{"formula": "Al2HfN2", "sg": "R-3m", "xc": "HSE06+D3(BJ)", "lowest optical phonon frequency at Γ (imaginary shown as negative) [cm⁻¹]": 194.9}
{"formula": "BaAl2ZrO6", "sg": "P-3m1", "case": "on the lattice of PbAl2ZrO6", "xc": "B1WC", "computed minimum vertical band gap [eV]": 3.764}
{"formula": "silver aluminium selenide (AgAlSe2)", "sg": "P-4m2", "xc": "DFT-HSE06", "a-axis length [angstrom]": 3.946, "c lattice constant [angstrom]": 6.352, "D_calc [g/cc]": 4.916, "average nearest-neighbour interatomic distance [angstrom]": 2.476, "experimental value": "AgAlSe2 (chalcopyrite, I-42d): density 5.07 g/cm³ (X-ray)"}
{"formula": "YCd2PO6", "sg": "R-3", "xc": "DFT-PBEsol", "remark": "without LO-TO splitting", "highest optical phonon frequency at Γ [cm⁻¹]": 785}
{"formula": "Ga4AlBN6", "sg": "R3", "case": "at 2 GPa", "xc": "DFT-HSE06", "computed band-gap energy [eV]": 4.2}
{"formula": "wurtzite cadmium selenide", "case": "+0.75% [11-20] uniaxial strain", "xc": "TPSSh", "computed minimum vertical band gap [eV]": 1.386, "experimental value": "unstrained CdSe (wurtzite, P63mc): band gap 1.75 eV (298 K)"}
{"formula": "Al2S3", "sg": "Pbcn", "xc": "evGW0@r2SCAN", "computed minimum vertical band gap [eV]": 4.209, "experimental value": "Al2S3 (P61): band gap 4.1 eV"}
{"formula": "CsAuF5", "sg": "C2/m", "xc": "DFT-r2SCAN", "lowest optical phonon frequency at Γ (imaginary shown as negative) [cm⁻¹]": 64.08}
{"formula": "RbLi2As", "sg": "Fm-3m", "xc": "AM05", "remark": "without LO-TO splitting", "highest optical phonon frequency at Γ [cm⁻¹]": 240}
{"formula": "In2GeS", "sg": "R-3m", "xc": "r2SCAN+SOC", "cell volume per atom [Å3/atom]": 22}
{"formula": "ZnSbAs", "sg": "P3m1", "case": "on the lattice of HgSbAs", "xc": "DFT-PBEsol", "lowest optical phonon frequency at Γ (imaginary shown as negative) [cm⁻¹]": 63.72}
{"formula": "GaAl3N4", "sg": "C2/m", "case": "at 8 GPa", "xc": "DFT-PBEsol", "lowest optical phonon frequency at Γ (imaginary shown as negative) [cm⁻¹]": 204.7, "lattice thermal conductivity (κxx + κyy + κzz)/3 at 300 K [W/(m K)]": 32.21, "mean phonon thermal conductivity κph at 300 K, excluding phonon-isotope scattering [W/(m K)]": 32.49}